Task: estimate the r2SCAN with HSE06 band edges result for Sc on Si's site in Si2ON2 (space group Cmc21) (in the growth that favours it most, with chemical potentials relative to the elements of -3.87 eV for Sc and -1.6 eV for Si) (remark: not converged with the cell's size; not checked against measurements).
Answer: formation energy in the -1 charge state with the Fermi level at the valence band maximum 5.70 eV, formation energy in the -2 charge state with the Fermi level at the valence band maximum 12.49 eV and defect formation energy E^f for a mid-gap Fermi level 2.39 eV

Task: estimate the scalar-relativistic r2SCAN result for the boron–zirconium neutral-atom pair in isolation (lowest electronic state found, interaction energy divided by the bare nuclear Coulomb repulsion) (remark: not checked against measurements).
Answer: screening function φ(0.125 Å) 0.406, screening function φ(0.15 Å) 0.352, screening function φ(0.2 Å) 0.273, screening function φ(0.25 Å) 0.221, screening function φ(0.3 Å) 0.181 and screening function φ(0.35 Å) 0.146

Task: estimate the scalar-relativistic ωB97M-V result for the silver–mercury neutral-atom pair in isolation (lowest state identified, atoms colliding head-on, vs. initial relative kinetic energy) (remark: not checked against measurements).
Answer: minimum interatomic separation R$_{min}$ in a collision at 1000 eV 0.755 Å and minimum interatomic separation R$_{min}$ in a collision at 3000 eV 0.555 Å

Task: estimate the HSE06 on r2SCAN geometries result for an O atom (bonded to 2 In, 1 Ga and 1 Zn; 3.95 Å from the defect) at an O vacancy (charge 0; the missing O was bonded to 1 In, 1 Ga and 2 Zn; nearest metals In at 1.9 Å, Zn at 2.0 Å, Zn at 2.2 Å, Ga at 2.3 Å and Zn at 3.6 Å) in underdense amorphous InGaZnO$_4$ of density 5.53 g/cm³ (remark: such values missed their lab check; a learned potential made the glass).
Answer: NQCC C_Q for ¹⁷O 3.53 MHz

Q: What does PBE0-D3(BJ)/SMD//B3LYP-D4 give for OH⁻ attack on a Ga(OH)$_2$(H$_2$O)-NH$_2$ cluster representing GaN with Ga–N bond rupture in aqueous medium (3 additional explicit water molecules, 1 M etchant, hydrolysis) (remark: this method missed its lab check; the change with temperature is unreliable; the metal has fewer neighbors than in many solids, so may react far more easily than its film; the metal may hold too few waters; ωB97M-V's barriers on metals are below measured ones)?
A: The lg(k/s⁻¹) per bond from Eyring theory at 80 °C and c(etchant) = 1 mol/L is 10.5.

Q: What does PBE0-D3(BJ) give for the gas-phase reaction BCl3(thf) → BCl3 + THF (thf: tetrahydrofuran)?
A: The B-L bond length in the reactant (L = leaving ligand, bound through O) is 1.574 Å, the cumulative Wiberg-Mayer bond order of the leaving ligand to the remaining fragment is 0.63, the compliance-based force constant of the bond that breaks is 162 N/m, the Bader charge of the leaving ligand in the reactant is 0.04 e and the D$_e$ (frozen fragment geometries) is 190 kJ mol⁻¹.

Task: estimate the r2SCAN-D4//ωB97X-D3(BJ) result for the gas-phase ion-pair formation e⁻ + Si(OH)2(OEt)2 → Si(OH)(OEt)2⁺ + OH⁻ + e⁻ (remark: not checked against measurements).
Answer: thermochemical threshold at 0 K 10.18 eV

Task: estimate the rev-vdW-DF2//r2SCAN+rVV10 result for the etch step *MoF3 + *F → MoF4(g) (the Mo is an adatom, and takes F from the terrace) on Mo(110) with 0.9×10¹⁴ cm⁻² F adsorbed on the terrace (A = 1.12 nm² per surface cell) (remark: not checked against measurements; the open-shell product is less sure).
Answer: reaction energy with the separated products as the final state 4.01 eV

Q: What does LC-ωPBE-D3(BJ)/SMD//B3LYP-D4 give for the aqueous oxidation of the Si-Si bond of SiH2(OH)-SiH2CH3 (a cluster model of carbon-doped silicon) by HO2⁻ (3 extra explicit H2O, [etchant] = 1 M, multistep oxidation pathway) (remark: this method missed its lab check)?
A: The overall free-energy barrier ΔG‡ (25 °C, largest climb from the reactants or any earlier minimum) is 59.6 kJ mol⁻¹ and the lg(k/s⁻¹) per bond from Eyring theory at 25 °C and c(etchant) = 1 mol/L is 2.4.

Task: estimate the optB88-vdW//r2SCAN+rVV10 result for the reaction Mo(PhEt)2 → C16H19Mo* + H* (by C-H scission, on the surface's metal atoms; Mo(PhEt)2 = bis(ethylbenzene)molybdenum) at a full inhibitor layer of pyridine (bound by pyridine → C5H4N* + ½ H2; 4.5 per nm²) on bare TiN(100) (1.78 nm² cell) (remark: not checked against measurements; its electronic state is in doubt; other bonds change too; the inhibitors move aside, over an unknown barrier).
Answer: reaction barrier from the adsorbed state 2.67 eV

Task: estimate the r2SCAN on r2SCAN+rVV10 geometries result for an O atom (bonded to H and C; donating an H bond to O) of intact adsorbed hexafluoroacetylacetone (enol) on amorphous Al2O3 with 7.2 OH per nm² (coverage 0.90 per nm²) (remark: one small patch, and a learned potential made the glass; the surface is metastable, as it has a lower form).
Answer: O Bader charge (ground state) -1.22 e, q$_{Bader}$(O) with the core hole (hole charge included) -0.73 e and extra electrons in the adsorbate's Bader volumes with the core hole relative to the ground state (overestimate of charge transfer) 0.20

Task: estimate the RPA+rSE@PBEsol//r2SCAN+rVV10 result for TiCl$_4$ adsorbed on a bare GaAs(110) slab (adsorbed as the whole molecule, 0.74 per square nanometre) (remark: not checked against measurements).
Answer: binding energy to the surface (negative if bound) -1.34 eV

Q: What does LAK + Boltzmann transport with a constant mean free path give for tetragonal As$_2$BaNi$_2$ (space group #139) (at the r2SCAN equilibrium geometry) (remark: the same calculation in r2SCAN missed its lab check; a component's sign depends on the scattering that is assumed; so anisotropic that a polycrystal's value can lie far from the mean)?
A: The ordinary Hall coefficient for B ∥ a and ω$_{cτ}$ ≪ 1 at 295 K (R$_H$ < 0 for electrons) is -0.882 ×10⁻¹⁰ m³/C, the normal Hall coefficient at 295 K in a weak magnetic field parallel to c (negative for n-type conduction) is 0.470 ×10⁻¹⁰ m³/C and the direction-averaged ordinary low-field Hall coefficient R$_H$ at 295 K (negative for electrons) is -0.431 ×10⁻¹⁰ m³/C.

Q: What does ωB97M-V//ωB97X-D3(BJ) give for dissociative electron attachment to gas-phase SiClBr$_2$ yielding SiClBr⁻ + Br (remark: not checked against measurements)?
A: The thermochemical threshold at 0 K is 0.75 eV.

Q: What does ωB97X-D3(BJ) give for gaseous CuO2⁺ (quintet, rearranged, cation of: copper dioxide)?
A: The minimum interatomic separation between Cu and O is 2.272 Å and the bond angle ∠(O–Cu–O) is 0 °.

Q: What does HISS give for interstitial W in zinc-blende SiGe (space group F-43m) (an ordered alloy, net spin 1 μB at charge +1 and 0 μB at charge 0) (remark: such values missed their lab check)?
A: The full width at half maximum of the emission band at 0 K for electron capture at charge +1 is 0.10 eV and the emission linewidth at 0 K for hole capture by the 0 charge state is 0.11 eV.